* a Σ11(113) grain boundary in Rh with F for its roomy atom: PET-MAD (a learned potential) mean segregation energy ΔE_seg per point defect -1.43 eV, GB energy -1.49 J m-2, excess volume 0.982 angstrom
* Σ5(310) grain boundary in Mo with S at interstitial site 1 and substitutional C at the tight site: PET-MAD (a learned potential) mean segregation energy ΔE_seg per point defect -1.55 eV, GB energy -1.52 J m-2, excess volume 1.37 angstrom